crystal & space group & system & method & remark & result \\
\hline
PtSn$_4$ & #68 & under biaxial strain of -2.4% in the (001) plane & LDA & - & density of electronic states g(E) within roughly 0.2 eV on either side of the Fermi level 0.291 states/eV per atom; strain energy 13.66 meV atom⁻¹; mean in-plane stress (negative in compression) -3.920 GPa \\
Ge$_2$PbSi & #156 & - & PBEsol & - & density of electronic states g(E) within roughly 0.2 eV on either side of the Fermi level 0.204 states/eV per atom \\
Al$_2$LaO$_6$Ti & #155 & - & PBE & - & density of electronic states g(E) within roughly 0.2 eV on either side of the Fermi level 0.302 states/eV per atom; spin polarization around the Fermi energy 100 %; largest atomic spin magnetic moment 0.741 μB \\
SSe$_5$Sn$_3$ & #156 & constrained to the Pt$_3$SSe$_5$ lattice & r2SCAN+rVV10 & - & density of electronic states g(E) within roughly 0.2 eV on either side of the Fermi level 0.196 states/eV per atom \\
AlIn$_3$N$_2$Sb$_2$ & #35 & 1 GPa & rev-vdW-DF2 & - & density of electronic states g(E) within roughly 0.2 eV on either side of the Fermi level 0.274 states/eV per atom \\
Ag$_6$Mo & #225 & -1.5% uniaxial strain parallel to [111] & WC & - & density of electronic states g(E) within roughly 0.2 eV on either side of the Fermi level 0.508 states/eV per atom; spin polarization around the Fermi energy -6.79 %; largest atomic spin magnetic moment 2.614 μB \\
L12 Rh$_3$V & - & ε = +2.4% along [001], all other strain components zero & PBEsol & - & density of electronic states g(E) within roughly 0.2 eV on either side of the Fermi level 0.634 states/eV per atom; mean magnitude of the group velocity on the Fermi surface 4.606 10⁵ m/s; strain energy 10.15 meV atom⁻¹; σ (uniaxial, tension positive) 10.22 GPa \\
Se$_2$SnTe$_2$Zr & #10 & - & r2SCAN+rVV10 & - & density of electronic states g(E) within roughly 0.2 eV on either side of the Fermi level 0.319 states/eV per atom \\
rhombohedral Bi & R-3m & - & LDA & doubtful & density of electronic states g(E) within roughly 0.2 eV on either side of the Fermi level 0.074 states/eV per atom \\
GeSn7 & P-43m & -1.6% uniaxial strain along [110] & SCAN & - & density of electronic states g(E) within roughly 0.2 eV on either side of the Fermi level 0.078 states/eV per atom; strain energy 1.635 meV atom⁻¹; σ (uniaxial, tension positive) -1.025 GPa \\
IrRu$_5$ & #187 & - & PBEsol & - & density of electronic states g(E) within roughly 0.2 eV on either side of the Fermi level 0.808 states/eV per atom \\
Cl$_3$Zr & #193 & - & PBEsol & doubtful & density of electronic states g(E) within roughly 0.2 eV on either side of the Fermi level 0.402 states/eV per atom \\